r²SCAN+U gives calcite-type FeBO3 (space group R-3c) (at 600 K) a cubic anharmonicity of the forces at classical thermal amplitudes as a percentage of the harmonic term of 18, a percentage contribution of four-phonon processes to the scattering of heat-carrying phonons of 8 and a tunnelling contribution as a percentage of thermal conductivity of 7.

r2SCAN predicts that In2TiO5 (space group Cmcm) (at 300 K) has a cubic anharmonicity of the forces at classical thermal amplitudes as a percentage of the harmonic term of 15, a percentage contribution of four-phonon processes to the scattering of heat-carrying phonons of 8 and a tunnelling contribution as a percentage of thermal conductivity of 9.

r2SCAN predicts that TaHfLaO₆ (space group P3̄1c, No. 163) (T = 600 K) has a cubic anharmonicity of the forces at classical thermal amplitudes as a percentage of the harmonic term of 20, a percentage contribution of four-phonon processes to the scattering of heat-carrying phonons of 10 and a tunnelling contribution as a percentage of thermal conductivity of 22.

r²SCAN+U predicts that Ti2VO4 (space group Fdd2) (at 300 K) has a cubic anharmonicity of the forces at classical thermal amplitudes as a percentage of the harmonic term of 17, a percentage contribution of four-phonon processes to the scattering of heat-carrying phonons of 3 and a tunnelling contribution as a percentage of thermal conductivity of 4.